Computed values

At the r²SCAN+rVV10 level, an isolated slab with 8 metal-atom layers built from bulk P21/c Hf0.5Zr0.5O2 in the (-101) orientation (Hf and Zr in alternate planes, with 5 H2O taken up on each face per 35 Å² cell) (remark: not checked against measurements; some molecules are loosely bound and turn easily; sensitive to the arrangement of H; the k-mesh can miss a band edge) shows an ionisation potential averaged over the two faces of 6.30 eV, a mean of the top- and bottom-surface EAs of 1.93 eV and a calculated E_gap (counting any surface states) of 4.37 eV.

According to one-shot HSE06 on r²SCAN+rVV10 orbitals and geometries, a free-standing (110) film of 2 cation layers cut from tetragonal (P42/nmc) ZrO2 (indexed on a 3.6 × 3.6 × 5.2 Å cell, with 2 H2O taken up on each face per 26 Å² cell) (remark: this method missed its lab check; sensitive to the arrangement of H; the k-mesh can miss a band edge) has an ionisation energy I from bulk E_v (mean of top and bottom faces) of 6.76 eV.

According to r²SCAN+rVV10, a slab model of the orthorhombic Pca21 HfO2 (001) surface (free-standing, 6 cation layers) (polar axis c, 1×2 cell, with 1 × (OH⁻ added on the positive face and H⁺ added on the negative face) per 52 Å² cell) (remark: the same calculation in HSE06 missed its lab check; sensitive to the arrangement of H; the k-mesh can miss a band edge) has an ionisation energy from the bulk band edge (polarisation's positive face) of 8.17 eV and a depth of the bulk valence band maximum below the vacuum level of the negative polar face of 7.42 eV.